Relaxed structures from a DFT study of the reaction S-S + HBr → S-Br + H-S of one molecule with one S-S bond in amorphous GeS2

They can include metastable forms, forms that only their symmetry keeps from distorting, and reference structures, such as a clean host or a free molecule. Many lattices were held, and may come from another functional. Learned potentials proposed many of the starting structures, and made any amorphous part.

A cell of the film after the reaction (1 Br, 34 Ge, 1 H and 68 S atoms), relaxed in r2SCAN+rVV10:
104
Lattice="13.7177 0.3392 -0.3942 0.3244 13.7285 0.0822 -0.3886 0.0841 14.7193" pbc="T T T"
S 9.987 8.017 0.007
S 12.744 9.971 -0.02
S 12.998 2.476 0.138
S 2.162 10.637 0.161
Ge 4.902 7.375 0.375
S 2.842 6.477 0.594
S 6.804 6.283 0.728
S 10.228 4.408 0.881
Ge 8.639 13.098 0.994
Ge 8.562 2.993 1.216
S 12.912 6.528 1.202
Ge 11.82 8.483 1.274
S 9.465 11.121 1.333
S 2.473 0.297 1.362
S 4.407 3.34 1.437
S 9.851 0.99 1.451
S 5.174 9.17 1.683
S 6.706 13.804 1.867
S 13.195 12.929 2.091
Ge 0.404 0.953 2.25
Ge 3.288 5.075 2.246
S 11.074 3.882 2.664
S 7.529 3.598 3.084
S 1.501 4.244 3.313
S 9.183 6.795 3.294
Ge 11.607 13.731 3.299
S 11.716 9.231 3.377
S 4.754 6.016 3.64
Ge 0.242 6.068 3.56
Ge 9.33 4.669 3.891
S 1.449 7.881 4.022
H 4.271 9.536 4.019
Ge 6.756 13.872 4.094
S 4.63 1.401 4.281
S 10.484 12.099 4.308
S 11.901 1.689 4.544
Ge 10.947 7.458 4.491
S 6.209 11.813 4.749
S 12.604 6.006 4.908
Ge 3.372 7.219 4.923
S 8.101 1.089 5.163
S 4.162 9.251 5.337
S 9.574 4.41 6.087
Ge 9.562 13.092 6.083
S 6.731 6.985 6.247
S 0.323 12.115 6.227
Ge 12.5 0.481 6.333
Ge 4.743 1.856 6.451
S 10.112 8.089 6.46
S 2.594 2.349 6.708
S 6.153 3.601 6.67
S 3.188 6.14 6.87
Ge 8.756 6.353 6.915
Ge 6.416 12.077 6.948
Ge 5.317 5.572 7.293
S 8.55 11.619 7.386
S 11.005 13.775 7.59
S 5.656 0.347 7.836
S 13.405 1.826 7.848
S 5.352 10.427 8.035
Ge 1.051 11.592 8.277
Ge 1.882 1.139 8.433
S 1.62 9.442 8.364
S 2.871 12.774 8.749
S 13.366 4.969 8.937
S 10.305 3.157 9.106
S 8.981 6.324 9.133
S 12.111 8.429 9.371
S 5.284 5.908 9.504
S 13.212 11.938 9.503
Ge 0.12 9.472 10.034
S 2.655 2.368 10.09
Br 5.92 11.052 10.071
Ge 7.305 5.235 10.177
Ge 11.998 3.894 10.338
S 7.065 3.013 10.355
Ge 13.042 6.655 10.352
S 9.305 13.722 10.479
Ge 9.121 2.206 10.718
S 12.904 2.025 11.147
S 1.345 6.965 11.493
S 11.658 5.594 11.764
S 0.966 8.921 12.02
Ge 2.245 1.576 12.149
S 7.823 6.127 12.18
S 9.526 10.661 12.219
Ge 9.718 12.872 12.501
S 1.592 13.332 12.509
S 9.826 2.801 12.74
S 4.457 5.062 12.712
Ge 11.215 8.969 12.974
S 4.268 1.53 13.118
Ge 11.752 1.694 13.058
S 4.329 8.533 13.154
S 1.456 3.365 13.262
S 11.722 13.21 13.356
Ge 6.454 5.109 13.615
S 7.838 13.501 13.556
Ge 3.542 3.447 13.981
S 4.702 12.169 14.012
S 6.872 2.958 14.152
Ge 8.123 10.03 14.241
Ge 2.557 12.775 14.46
Ge 3.91 10.21 14.573

A cell of the film with the gas or its products, at a minimum along the reaction's path (1 Br, 34 Ge, 1 H and 68 S atoms), relaxed in r2SCAN+rVV10:
104
Lattice="13.7177 0.3392 -0.3942 0.3244 13.7285 0.0822 -0.3886 0.0841 14.7193" pbc="T T T"
S 10.001 8.024 0.105
S 12.718 10.033 0.092
S 13.012 2.487 0.156
S 2.137 10.677 0.226
Ge 4.897 7.424 0.405
S 2.841 6.514 0.626
S 6.811 6.338 0.736
S 10.26 4.425 0.91
Ge 8.608 13.148 0.94
Ge 8.576 3.02 1.224
S 12.973 6.593 1.302
S 9.343 11.143 1.338
S 2.462 0.358 1.4
S 9.866 1.007 1.417
S 4.42 3.412 1.443
Ge 11.825 8.52 1.377
S 6.408 0.354 1.636
S 5.116 9.18 1.76
S 13.196 12.965 2.142
Ge 0.392 0.991 2.303
Ge 3.33 5.154 2.295
S 11.114 3.871 2.683
S 7.557 3.618 3.101
Ge 11.554 13.756 3.29
S 1.573 4.307 3.389
S 9.231 6.778 3.356
S 11.721 9.246 3.484
Ge 0.33 6.136 3.649
S 4.812 6.122 3.673
Ge 6.336 0.211 3.85
Ge 9.376 4.644 3.922
S 1.513 7.972 4.139
S 4.519 1.442 4.167
S 6.112 11.817 4.245
S 10.414 12.089 4.214
S 11.807 1.658 4.62
Ge 10.987 7.44 4.561
S 12.676 6.026 4.973
Ge 3.487 7.367 5.013
S 7.985 1.04 5.114
S 3.886 9.616 5.329
Ge 9.38 12.98 5.975
S 9.605 4.332 6.113
S 6.755 6.812 6.245
S 0.155 12 6.255
Ge 12.326 0.363 6.374
Ge 4.585 1.701 6.366
S 10.136 8.015 6.539
Ge 6.168 11.797 6.457
S 2.427 2.159 6.655
S 6.047 3.387 6.788
S 3.25 6.185 6.897
Ge 8.793 6.265 6.953
S 4.837 10.059 7.106
S 8.282 11.371 7.062
Ge 5.323 5.439 7.318
S 10.785 13.597 7.56
S 5.782 13.727 7.625
S 13.267 1.634 7.943
Ge 0.894 11.484 8.299
Ge 1.766 0.995 8.436
S 1.42 9.327 8.414
S 2.756 12.619 8.724
S 13.348 4.963 9.007
S 10.316 3.084 9.119
S 9 6.244 9.167
S 5.31 5.833 9.518
S 11.96 8.387 9.527
S 13.092 11.906 9.558
S 2.623 2.249 10.043
Ge -0.032 9.435 10.122
Ge 7.319 5.162 10.21
S 7.08 2.942 10.401
Ge 11.982 3.847 10.375
Ge 12.963 6.622 10.447
Br 6.11 11.065 10.381
S 9.395 13.657 10.483
H 4.752 11.432 10.632
Ge 9.141 2.138 10.739
S 12.912 1.994 11.186
S 1.253 6.968 11.598
S 11.598 5.511 11.829
S 0.867 8.93 12.098
Ge 2.248 1.577 12.158
S 7.832 6.127 12.181
S 9.573 10.615 12.253
Ge 9.751 12.83 12.519
S 1.61 13.329 12.547
S 4.456 5.113 12.723
S 9.827 2.749 12.763
S 4.273 1.577 13.123
Ge 11.763 1.667 13.099
Ge 11.261 8.964 13.085
S 1.456 3.385 13.237
S 4.304 8.593 13.196
S 11.736 13.185 13.414
S 7.854 13.509 13.496
Ge 6.454 5.155 13.631
Ge 3.536 3.498 13.982
S 4.689 12.201 14.096
S 6.886 3.01 14.157
Ge 8.108 9.99 14.232
Ge 2.544 12.806 14.525
Ge 3.888 10.243 14.652

A cell of the film with the gas or its products, at a minimum along the reaction's path (1 Br, 34 Ge, 1 H and 68 S atoms), relaxed in r2SCAN+rVV10:
104
Lattice="13.7177 0.3392 -0.3942 0.3244 13.7285 0.0822 -0.3886 0.0841 14.7193" pbc="T T T"
S 12.693 10.135 0.026
S 13.009 2.515 0.13
S 2.209 10.548 0.078
S 10.004 8.119 0.165
Ge 5.04 7.471 0.501
S 2.965 6.592 0.675
S 6.898 6.304 0.801
S 10.274 4.526 0.875
Ge 8.609 13.249 0.939
Ge 8.608 3.102 1.217
S 13.042 6.712 1.276
S 2.405 0.244 1.432
S 9.889 1.099 1.378
S 4.427 3.388 1.448
Ge 11.878 8.626 1.373
S 9.36 11.253 1.353
S 6.442 0.494 1.659
S 5.212 9.255 1.812
S 13.12 13.025 2.134
Ge 0.363 1.01 2.288
Ge 3.395 5.167 2.302
S 11.162 3.983 2.635
S 7.626 3.696 3.117
Ge 11.496 13.839 3.29
S 1.598 4.373 3.362
S 9.3 6.899 3.376
S 11.805 9.36 3.483
Ge 0.401 6.233 3.623
S 4.886 6.102 3.694
Ge 6.382 0.336 3.874
Ge 9.444 4.753 3.904
S 1.624 8.049 4.091
S 4.529 1.512 4.205
S 6.215 11.924 4.221
S 10.333 12.181 4.205
S 11.702 1.772 4.605
Ge 11.072 7.553 4.571
S 12.752 6.124 4.951
Ge 3.583 7.426 4.976
S 4.178 9.641 5.105
S 8.022 1.154 5.159
S 13.763 12.482 5.65
Ge 9.383 13.063 6.017
S 9.676 4.436 6.096
Ge 12.303 0.477 6.33
S 6.842 6.946 6.253
Ge 4.648 1.85 6.39
Ge 6.187 11.899 6.432
S 10.26 8.099 6.579
S 2.547 2.476 6.738
S 6.145 3.524 6.726
S 3.341 6.326 6.9
Ge 8.875 6.368 6.952
S 4.809 10.177 7.011
S 8.274 11.457 7.104
Ge 5.41 5.56 7.309
S 10.833 13.617 7.586
S 5.855 13.841 7.615
S 1.336 9.349 7.783
S 13.305 1.73 7.88
Ge 0.971 11.528 7.976
S 2.853 12.724 8.164
Ge 1.796 1.063 8.305
S 10.36 3.096 9.062
S 13.461 5.078 9.191
S 9.076 6.308 9.169
S 5.371 5.94 9.511
S 13.504 11.828 9.47
S 12.274 8.571 9.702
Ge 0.488 9.352 9.874
S 2.668 2.179 10.029
Ge 7.372 5.258 10.207
S 7.111 3.038 10.377
Ge 11.976 3.884 10.37
S 9.331 13.701 10.46
Br 3.516 10.466 10.584
Ge 9.153 2.183 10.691
Ge 12.893 6.663 10.653
S 12.927 2.04 11.178
S 2.117 8.831 11.33
S 11.361 5.509 11.785
Ge 2.287 1.539 12.147
S 7.825 6.223 12.194
S 9.478 10.675 12.262
H 1.448 5.845 12.404
Ge 9.717 12.888 12.501
S 1.607 13.323 12.549
S 0.682 6.948 12.577
S 9.823 2.766 12.728
S 4.468 5.131 12.741
S 4.316 1.571 13.109
Ge 11.762 1.695 13.073
Ge 11.155 9.037 13.085
S 1.494 3.347 13.247
S 4.596 8.6 13.265
S 11.721 13.214 13.364
S 7.838 13.588 13.497
Ge 6.474 5.207 13.639
Ge 3.58 3.481 13.98
S 6.918 3.067 14.147
S 4.721 12.262 14.177
Ge 8.083 10.071 14.301
Ge 2.526 12.741 14.514
Ge 4.002 10.257 14.649

A cell of the film after the gas was taken out (34 Ge and 68 S atoms), relaxed in r2SCAN+rVV10:
102
Lattice="13.7177 0.3392 -0.3942 0.3244 13.7285 0.0822 -0.3886 0.0841 14.7193" pbc="T T T"
Ge 4.273 10.16 -0.053
S 10.004 8.023 0.12
S 12.721 10.03 0.093
S 13.015 2.488 0.159
S 2.135 10.681 0.245
Ge 4.898 7.422 0.408
S 2.843 6.508 0.629
S 6.813 6.338 0.736
S 10.26 4.427 0.91
Ge 8.609 13.155 0.942
Ge 8.577 3.021 1.221
S 12.978 6.586 1.301
S 2.464 0.358 1.414
S 9.869 1.011 1.416
S 4.425 3.408 1.441
Ge 11.836 8.515 1.381
S 9.344 11.152 1.352
S 6.412 0.38 1.622
S 5.111 9.172 1.771
S 13.2 12.969 2.142
Ge 0.394 0.996 2.309
Ge 3.333 5.147 2.295
S 11.114 3.869 2.682
S 7.557 3.621 3.097
Ge 11.558 13.76 3.288
S 1.577 4.3 3.392
S 9.234 6.776 3.358
S 11.731 9.242 3.489
Ge 0.33 6.126 3.65
S 4.815 6.114 3.674
Ge 6.331 0.228 3.833
Ge 9.377 4.642 3.922
S 1.511 7.963 4.14
S 4.507 1.443 4.166
S 6.117 11.824 4.193
S 10.419 12.093 4.213
S 11.802 1.663 4.621
Ge 10.992 7.436 4.563
S 12.677 6.019 4.976
Ge 3.487 7.358 5.008
S 7.984 1.047 5.1
S 3.869 9.613 5.313
Ge 9.376 12.986 5.967
S 9.606 4.326 6.113
S 6.757 6.8 6.241
S 0.151 12.008 6.256
Ge 12.319 0.368 6.376
Ge 4.574 1.698 6.365
Ge 6.17 11.795 6.398
S 10.136 8.012 6.539
S 2.419 2.156 6.661
S 6.043 3.375 6.79
S 3.253 6.181 6.896
Ge 8.796 6.261 6.953
S 8.272 11.363 7.03
S 4.838 10.072 7.07
Ge 5.324 5.432 7.317
S 10.774 13.6 7.557
S 5.792 13.709 7.593
S 13.257 1.643 7.942
Ge 0.892 11.492 8.301
Ge 1.755 0.994 8.445
S 1.416 9.333 8.405
S 2.747 12.624 8.751
S 13.35 4.96 9.008
S 10.317 3.086 9.125
S 9.001 6.244 9.166
S 5.31 5.826 9.517
S 11.964 8.385 9.523
S 13.083 11.903 9.555
S 2.61 2.254 10.048
Ge -0.029 9.435 10.118
Ge 7.322 5.162 10.211
S 7.083 2.942 10.405
Ge 11.985 3.848 10.38
Ge 12.969 6.622 10.443
S 9.396 13.657 10.488
Ge 9.143 2.139 10.746
S 12.912 1.992 11.188
S 1.257 6.971 11.593
S 11.605 5.514 11.832
S 0.867 8.932 12.096
Ge 2.246 1.574 12.163
S 7.833 6.13 12.18
S 9.566 10.616 12.268
Ge 9.758 12.829 12.524
S 1.601 13.333 12.565
S 4.458 5.114 12.723
S 9.831 2.75 12.768
S 4.273 1.576 13.123
Ge 11.767 1.667 13.103
Ge 11.255 8.961 13.09
S 1.457 3.388 13.239
S 4.293 8.597 13.204
S 11.742 13.184 13.418
S 7.862 13.515 13.497
Ge 6.456 5.158 13.631
Ge 3.538 3.497 13.98
S 4.691 12.201 14.12
S 6.888 3.013 14.154
Ge 8.112 9.988 14.255
Ge 2.545 12.808 14.536

A cell of the film with the gas or its products, at a minimum along the reaction's path (1 Br, 34 Ge, 1 H and 68 S atoms), relaxed in r2SCAN+rVV10:
104
Lattice="14.6854 0.0583 -0.0755 0.0581 14.6414 -0.42 -0.0757 -0.42 13.9816" pbc="T T T"
Ge 13.614 11.763 -0.203
S 0.376 10.082 0.058
S 9.845 14.124 0.449
S 7.615 11.151 0.512
Ge 7.623 13.361 0.532
S 8.149 6.072 0.557
S 14.584 13.584 0.63
S 11.751 10.997 0.84
Ge 7.494 3.975 0.952
Ge 1.603 7.248 1.125
S 3.065 8.941 1.124
S 9.355 3.036 1.829
S 2.413 5.378 2.049
Ge 10.932 12.671 1.959
S 3.226 12.215 2.07
S 5.662 3.878 2.212
Ge 9.005 0.982 2.55
Ge 7.769 7.023 2.547
S 5.65 7.63 2.488
S 14.625 7.658 2.488
Ge 1.128 12.864 2.474
S 6.983 0.068 2.631
Ge 8.071 10.615 2.641
S 9.213 8.713 2.711
Ge 2.486 10.237 2.848
S 12.258 14.046 3.043
S 0.443 10.967 3.443
Ge 0.782 5.756 3.523
S 9.52 12.049 3.545
S 13.989 4.169 3.693
S 6.273 11.021 3.854
S 0.897 0.195 3.961
S 4.657 14.224 4.059
Ge 6.523 4.349 4.202
S 8.364 5.603 4.166
Ge 5.43 8.984 4.254
Ge 10.56 0.606 4.438
S 3.29 9.342 4.737
S 7.238 2.439 5.137
S 11.57 2.431 5.171
Ge 2.667 0.358 5.283
S 4.901 5.291 5.417
Ge 5.316 1.375 5.624
S 3.378 2.486 5.568
S 1.359 5.946 5.669
Ge 14.306 4.615 5.86
S 6.558 8.53 6.093
S 11.893 11.62 6.145
S 14.039 8.583 6.288
S 9.762 -0.101 6.397
S 10.309 8.299 6.389
S 12.43 5.42 6.727
Ge 6.176 6.445 6.828
Ge 12.256 9.469 6.828
S 2.255 14.129 6.854
S 0.21 2.691 6.987
Ge 11.371 1.305 7.122
S 8.172 5.614 7.385
S 4.864 11.664 7.375
S 13.248 0.163 7.55
S 5.929 0.594 7.602
S 8.685 11.113 7.709
Ge 4.329 13.829 7.669
Ge 12.561 12.813 7.857
Ge 9.628 9.166 8.288
S 3.157 10.945 8.259
S 14.591 12.032 8.501
S 10.601 2.626 8.712
Ge 11.933 4.435 8.675
S 5.351 6.61 8.897
Ge 0.659 3.399 9.044
S 2.288 4.938 9.116
S 11.669 9.633 9.144
Ge 7.544 6.36 9.378
Ge 9.227 12.368 9.427
S 11.092 13.562 9.383
S 7.491 13.769 9.59
S 10.765 5.985 9.677
Ge 12.732 7.369 9.739
S 8.351 8.362 9.935
S 4.122 14.03 9.896
S 5.177 2.877 10.033
S 1.44 1.585 10.116
S 13.633 4.258 10.118
Ge 3.578 11.897 10.261
S 0.608 9.037 10.412
Ge 0.122 11.217 10.653
Ge 3.392 3.978 10.799
S 5.372 10.777 11.026
S 8.063 5.016 11.077
Ge 6.918 12.357 11.209
H 13.915 1.194 11.388
S 8.925 11.382 11.443
Ge 6.17 4.038 11.642
S 12.956 11.81 11.703
S 1.888 12.118 11.707
S 1.941 2.616 11.833
S 12.434 7.773 12.075
S 4.432 5.313 12.271
Ge 14.524 8.3 12.307
Br 13.008 1.168 12.5
S 6.332 13.722 12.897
S 1.077 6.434 12.961
S 6.868 2.476 13.095

A cell of the film with the gas or its products, at a minimum along the reaction's path (1 Br, 34 Ge, 1 H and 68 S atoms), relaxed in r2SCAN+rVV10:
104
Lattice="14.6854 0.0583 -0.0755 0.0581 14.6414 -0.42 -0.0757 -0.42 13.9816" pbc="T T T"
Ge 13.612 11.759 -0.16
S 0.388 10.092 0.068
S 7.602 11.155 0.525
Ge 7.62 13.365 0.547
S 9.845 14.119 0.457
S 8.136 6.082 0.575
S 14.576 13.586 0.658
S 11.746 10.99 0.865
Ge 7.475 3.985 0.965
Ge 1.626 7.264 1.139
S 3.082 8.963 1.131
S 9.34 3.046 1.834
Ge 10.924 12.672 1.977
S 2.432 5.394 2.064
S 3.231 12.232 2.093
S 5.652 3.886 2.238
Ge 9.006 0.99 2.549
S 5.642 7.634 2.507
S 14.663 7.69 2.512
Ge 1.135 12.878 2.501
S 6.984 0.073 2.645
Ge 7.763 7.028 2.566
S 9.197 8.725 2.737
Ge 8.056 10.626 2.657
Ge 2.493 10.248 2.862
S 12.254 14.042 3.06
Ge 0.801 5.775 3.54
S 0.447 10.976 3.456
S 9.508 12.055 3.56
S 13.991 4.205 3.711
S 6.256 11.033 3.867
S 0.896 0.211 3.978
S 4.659 14.247 4.086
Ge 6.52 4.362 4.224
S 8.363 5.611 4.185
Ge 5.426 8.991 4.27
Ge 10.556 0.615 4.441
S 3.284 9.347 4.751
S 11.568 2.437 5.178
S 7.238 2.454 5.161
Ge 2.667 0.382 5.302
S 4.901 5.306 5.439
S 3.374 2.509 5.588
Ge 5.314 1.4 5.65
S 1.381 5.961 5.684
Ge 14.315 4.644 5.88
S 6.559 8.544 6.107
S 11.896 11.614 6.166
S 14.038 8.576 6.301
S 9.748 -0.095 6.396
S 10.307 8.295 6.421
S 12.44 5.436 6.764
Ge 6.178 6.46 6.847
Ge 12.256 9.46 6.85
S 2.248 14.145 6.867
S 0.216 2.715 6.996
Ge 11.359 1.306 7.127
S 8.171 5.629 7.408
S 4.859 11.685 7.388
S 13.24 0.166 7.541
S 5.917 0.621 7.633
S 8.692 11.111 7.733
Ge 4.32 13.85 7.69
Ge 12.562 12.821 7.866
Ge 9.635 9.166 8.322
S 3.157 10.957 8.274
S 14.595 12.053 8.524
S 10.576 2.629 8.707
Ge 11.937 4.418 8.697
S 5.35 6.638 8.913
Ge 0.668 3.406 9.062
S 2.244 5.007 9.165
S 11.684 9.622 9.169
Ge 7.538 6.374 9.4
Ge 9.227 12.372 9.447
S 11.092 13.567 9.396
S 7.492 13.774 9.603
S 10.769 5.976 9.696
Ge 12.731 7.35 9.77
S 4.118 14.037 9.92
S 5.145 2.923 10.046
S 8.367 8.365 9.972
S 1.534 1.611 10.068
S 13.618 4.204 10.151
Ge 3.582 11.903 10.276
S 0.59 9.045 10.422
Ge 0.134 11.226 10.668
Ge 3.36 4.021 10.83
S 5.376 10.783 11.038
S 8.05 5.027 11.096
Ge 6.918 12.367 11.225
S 8.927 11.393 11.464
Ge 6.144 4.068 11.657
S 12.958 11.818 11.732
S 1.896 12.11 11.734
S 1.926 2.615 11.825
H 13.133 14.244 11.81
S 12.431 7.785 12.105
S 4.422 5.359 12.292
Ge 14.524 8.305 12.324
Br 13.014 1.029 12.404
S 6.331 13.731 12.912
S 1.086 6.446 12.977
S 6.835 2.497 13.107

A cell of the film with the gas or its products, at a minimum along the reaction's path (1 Br, 34 Ge, 1 H and 68 S atoms), relaxed in r2SCAN+rVV10:
104
Lattice="14.6854 0.0583 -0.0755 0.0581 14.6414 -0.42 -0.0757 -0.42 13.9816" pbc="T T T"
Ge 13.513 11.776 -0.254
S 0.263 10.101 0.093
Br 3.639 2.259 0.227
Ge 7.532 13.568 0.436
S 9.787 14.275 0.384
S 7.405 11.356 0.501
S 14.485 13.61 0.544
S 8.293 6.25 0.628
S 11.601 11.085 0.761
Ge 7.692 4.144 1.037
S 2.987 8.999 1.115
Ge 1.557 7.284 1.231
Ge 10.841 12.784 1.887
S 3.157 12.283 2.001
S 9.468 3.213 2.068
S 5.753 4.085 2.144
S 2.422 5.447 2.176
Ge 1.059 12.94 2.393
S 6.914 0.356 2.474
Ge 8.998 1.113 2.529
S 5.646 7.774 2.476
Ge 7.778 7.201 2.58
Ge 7.939 10.796 2.612
S 14.64 7.721 2.66
S 9.157 8.944 2.731
Ge 2.427 10.318 2.828
S 12.196 14.099 3.007
S 0.385 11.069 3.42
S 9.383 12.258 3.465
Ge 0.807 5.809 3.674
S 0.836 0.307 3.799
S 14.005 4.219 3.793
S 6.193 11.133 3.918
S 4.608 14.381 3.851
Ge 6.517 4.504 4.178
S 8.331 5.803 4.235
Ge 5.373 9.076 4.273
Ge 10.494 0.638 4.432
S 3.217 9.408 4.714
Ge 2.61 0.449 5.118
S 7.179 2.569 5.104
S 11.511 2.449 5.205
S 4.828 5.386 5.34
Ge 5.241 1.492 5.491
S 3.285 2.575 5.47
S 1.372 5.922 5.835
Ge 14.303 4.596 5.975
S 11.74 11.505 6.045
S 13.878 8.482 6.144
S 6.418 8.588 6.164
S 9.673 -0.084 6.377
S 10.161 8.177 6.369
S 2.203 14.102 6.634
Ge 12.104 9.356 6.737
S 12.415 5.392 6.823
Ge 6.053 6.475 6.837
S 0.111 2.587 6.999
Ge 11.338 1.252 7.11
S 4.824 11.658 7.262
S 13.178 0.006 7.36
S 5.842 0.633 7.445
S 8.026 5.589 7.409
Ge 4.268 13.831 7.471
S 8.582 11.044 7.654
Ge 12.464 12.696 7.732
S 3.093 10.965 8.115
Ge 9.504 9.092 8.255
S 14.446 11.794 8.372
Ge 11.93 4.374 8.749
S 10.678 2.506 8.807
S 5.186 6.529 8.9
S 11.563 9.556 9.072
Ge 0.535 2.996 9.151
S 2.48 4.048 9.293
Ge 9.136 12.327 9.345
S 11.035 13.476 9.281
Ge 7.373 6.327 9.398
S 7.434 13.772 9.44
S 4.018 14.078 9.688
S 10.744 5.906 9.754
Ge 12.666 7.349 9.753
S 8.236 8.321 9.919
S 0.701 0.991 10.12
Ge 3.467 11.962 10.107
S 13.683 4.219 10.151
S 5.419 2.427 10.332
S 0.615 8.994 10.486
Ge 0.037 11.164 10.583
H 14.26 1.269 10.75
S 5.251 10.874 10.943
Ge 3.464 3.217 11.117
S 7.967 5.086 11.134
Ge 6.821 12.434 11.111
S 8.804 11.415 11.386
S 1.767 12.219 11.541
S 12.877 11.791 11.632
Ge 6.245 3.868 11.774
S 12.359 7.799 12.079
S 2.283 1.751 12.36
S 4.353 4.877 12.374
Ge 14.455 8.284 12.362
S 6.272 13.873 12.747
S 0.962 6.411 13.089
S 7.346 2.533 13.21

A cell of the film after the reaction (1 Br, 34 Ge, 1 H and 68 S atoms), relaxed in r2SCAN+rVV10:
104
Lattice="14.6854 0.0583 -0.0755 0.0581 14.6414 -0.42 -0.0757 -0.42 13.9816" pbc="T T T"
Ge 13.626 11.937 -0.162
Br 2.296 3.543 0.047
S 0.474 10.336 0.031
S 8.011 6.011 0.548
S 7.609 11.084 0.517
S 9.82 14.059 0.489
Ge 7.599 13.288 0.59
S 14.55 13.764 0.711
Ge 7.372 3.912 0.935
S 11.811 11.028 0.858
Ge 1.626 7.505 1.221
S 3.083 9.2 1.189
S 9.241 2.972 1.811
Ge 10.906 12.628 2.021
S 5.577 3.722 2.242
S 3.164 12.445 2.248
S 2.451 5.736 2.326
S 5.546 7.609 2.444
S 7.062 14.53 2.36
Ge 7.65 6.957 2.546
S 14.604 7.972 2.526
Ge 8.959 0.922 2.557
Ge 1.04 13.061 2.606
S 9.122 8.626 2.73
Ge 8.022 10.552 2.659
Ge 2.438 10.436 2.938
S 12.205 14.007 3.136
S 0.365 11.118 3.486
Ge 0.693 6.092 3.646
S 9.507 11.937 3.587
S 13.784 4.602 3.701
S 4.232 0.634 3.811
S 6.2 10.995 3.834
S 8.266 5.513 4.137
S 0.688 0.325 4.207
Ge 6.429 4.259 4.224
Ge 5.327 8.963 4.215
Ge 10.506 0.622 4.444
S 3.209 9.381 4.764
S 11.489 2.473 5.143
Ge 2.615 0.337 5.322
S 7.16 2.457 5.357
S 4.796 5.212 5.409
Ge 5.302 1.248 5.662
S 1.283 6.107 5.79
Ge 14.179 4.824 5.884
S 6.596 8.401 5.933
S 2.6 13.081 6.039
S 11.787 11.656 6.195
S 13.943 8.64 6.293
S 6.267 14.15 6.32
S 9.679 -0.059 6.399
S 10.223 8.329 6.436
S 3.426 1.954 6.693
S 0.054 2.781 6.751
Ge 6.112 6.381 6.768
S 12.364 5.563 6.918
Ge 12.163 9.504 6.878
Ge 11.255 1.379 7.112
Ge 4.494 13.152 7.225
S 8.123 5.596 7.36
S 13.134 0.241 7.53
S 4.963 10.986 7.558
S 8.642 11.126 7.76
Ge 12.48 12.888 7.864
Ge 9.558 9.164 8.353
S 3.134 10.564 8.403
S 14.517 12.112 8.483
S 10.416 2.713 8.652
Ge 11.896 4.407 8.777
S 5.269 6.571 8.827
Ge 0.574 3.159 8.876
S 2.231 4.635 9.092
S 11.611 9.607 9.208
Ge 7.451 6.333 9.341
S 4.102 13.905 9.314
S 1.389 1.15 9.407
S 11.019 13.61 9.412
Ge 9.155 12.41 9.467
S 7.408 13.803 9.597
S 10.819 5.935 9.922
Ge 12.723 7.38 9.892
S 5.171 2.647 9.96
S 8.263 8.323 9.959
H 0.275 0.792 10.074
S 13.596 3.827 10.121
Ge 3.526 11.926 10.158
S 0.566 9.207 10.455
Ge 0.087 11.391 10.665
Ge 3.304 3.626 10.776
S 7.975 4.966 11.018
S 5.26 10.902 11.162
Ge 6.862 12.426 11.257
Ge 6.103 3.921 11.523
S 8.852 11.412 11.47
S 1.867 12.408 11.579
S 12.956 12.045 11.75
S 2.002 2.238 11.984
S 4.334 5.155 12.063
S 12.454 7.927 12.204
Ge 14.552 8.472 12.381
S 6.344 13.765 12.993
S 6.796 2.427 13.055
S 1.127 6.627 13.06

A cell of the film with the gas or its products, at a minimum along the reaction's path (1 Br, 34 Ge, 1 H and 68 S atoms), relaxed in r2SCAN+rVV10:
104
Lattice="14.2272 -0.506 -0.2694 -0.4962 14.2241 -0.0402 -0.2698 -0.0432 13.937" pbc="T T T"
Ge 10.341 9.235 -0.197
Ge 9.932 1.562 0.062
Ge 12.82 3.227 0.143
Ge 2.473 8.921 0.128
Ge 6.872 1.537 0.229
S 13.652 1.244 0.776
S 4.764 1.631 0.844
S 8.582 10.116 0.801
S -0.1 5.462 1.013
S 8.682 6.394 1.241
S 10.938 3.287 1.307
S 11.867 8.589 1.307
S 5.389 11.927 1.532
S 5.731 8.158 1.557
Ge 11.025 6.156 1.655
S 8.329 1.208 1.778
S 5.463 5.013 1.953
Ge 7.95 8.297 1.991
S -0.324 12.174 1.999
S 2.619 9.481 2.318
Ge 4.816 9.95 2.425
Ge 4.544 3.089 2.529
S 2.336 2.762 2.623
Ge 12.569 10.249 2.736
S 2.107 6.355 3.567
S 10.688 11.061 3.604
Ge 1.217 11.458 3.614
S 12.063 0.312 3.742
Ge 5.841 12.359 3.653
S 13.61 3.589 3.801
S 7.999 12.784 3.799
S 11.384 6.326 3.966
Ge 1.605 4.252 4.102
Ge 6.189 4.988 4.089
S 8.291 8.56 4.172
S 8.363 4.758 4.442
S -0.258 9.791 4.389
S 4.557 14.01 4.365
S 5.453 2.94 4.547
S 5.273 10.392 4.55
Ge 9.412 6.713 4.782
Ge 11.382 12.687 4.942
Ge 13.11 1.815 5.047
S 5.388 6.66 5.335
Ge 3.201 6.279 5.509
S 8.212 1.453 5.929
S 13.31 12.093 5.943
Ge 8.049 13.469 5.896
S 0.74 1.444 6.229
S 2.501 4.251 6.153
S 11.514 2.434 6.457
Ge 4.731 13.57 6.541
S 10.013 12.906 6.709
S 2.882 12.384 6.811
S 9.489 7.419 6.934
S 2.495 7.926 6.854
S 14.03 -0.434 7.149
S 13.055 5.862 7.051
S 6.54 12.386 7.129
S 6.988 4.163 7.591
Ge 7.115 1.954 7.786
S 5.027 1.128 7.872
Ge 12.425 3.88 7.88
H 12.118 11.284 8.02
Ge 11.19 6.552 8.081
S 5.747 8.431 8.238
Ge 3.763 7.546 8.643
S 3.783 5.356 9.038
Ge 2.64 12.287 9.008
S 10.677 4.593 9.068
S 0.776 11.071 9.058
S -0.193 3.221 9.18
Br 11.593 11.721 9.287
Ge 5.881 4.722 9.447
S 11.992 8.097 9.507
S 8.61 9.389 9.498
S 8.381 1.354 9.554
S 2.568 0.007 9.967
S 4.554 11.62 9.975
Ge 6.888 8.125 10.12
S 2.624 8.436 10.337
S 5.174 2.966 10.648
S 7.28 5.979 10.657
Ge 10.316 8.791 10.803
S 0.457 11.167 11.08
S 13.471 -0.14 11.244
Ge 7.002 1.839 11.212
S 0.105 6.16 11.154
Ge 4.076 9.844 11.217
Ge -0.238 3.98 11.256
Ge 0.628 13.38 11.401
S 11.992 3.112 11.929
S 5.963 8.967 11.958
S 10.936 10.486 12.155
S 6.443 0.063 12.421
S 1.446 3.113 12.42
S 9.674 7.399 12.436
S 7.805 3.08 12.947
Ge 0.374 1.289 13.201
S 3.261 10.598 13.151
Ge 0.564 6.577 13.272
S 0.067 8.745 13.523
S 1.351 13.872 13.466
S 2.77 6.756 13.718
